Computed values

Calculations on thermal ALD of nickel on Ni(111) from (η5-cyclopentadienyl)nitrosylnickel, then N2H4 (doses: 10 Pa for 2 s then 100 Pa for 10 s, with 5 s purges) with a mean-field microkinetic model on optB88-vdW//rev-vdW-DF2 (worse than guessing on published processes) (remark: this model missed its lab check; the model has no sink for the precursor's carbon, so any that stays limits growth; no sign that the precursor is stable; saturation is unsure, as dense layers rebuild the surface) yield a high-temperature end of the ALD window for a scan from 50 to 400 °C of 400 °C.